DFT results

TaCrSr2O6 (space group P4/mbm, tetragonal), treated as non-magnetic | PBEsol | cell volume per atom: 12 Å^3/atom
C6H12N2S4 (space group P-1, triclinic), under 4 GPa | r²SCAN+D3(BJ) | d_max from H to its first coordination shell: 1.088 angstrom | volumetric change: -14.10 %
ordered IrMoSi1.5Ge0.5 (space group P4mm, tetragonal) | vdW-DF-cx (remark: doubtful: it includes the strain energy of another functional's geometry) | ΔH_f: -0.2 eV per atom
SbCl3 (space group Ama2, orthorhombic) | DD-RSH-CAM | computed electronic band gap: 5.0 eV
Nb2FeS6 (space group Cm, monoclinic), +0.8% [010] uniaxial strain | HSE06+D3 (remark: doubtful) | orientationally averaged effective hole mass (harmonic average): 1.999 m0
PrRbSe2 (space group R-3m, rhombohedral), under 2 GPa | HSE06 | computed electronic band gap: 0.0 eV
AuCoBa4 (space group C2/m, monoclinic) | r2SCAN | Hill-averaged shear modulus G_H: 4.78 GPa | Young's modulus E in the Hill approximation: 12.69 GPa | Poisson's ratio (Voigt–Reuss–Hill average): 0.327 | longitudinal wave velocity of the polycrystalline aggregate: 1.948 km/s | S-wave velocity of the polycrystalline material: 0.987 km/s | Debye temperature derived from elastic moduli: 92.33 K
MnK2Cl4Br2 (space group I4/mmm, tetragonal), -1.2% [001] uniaxial strain | WC | maximum local spin moment: 2.938 μB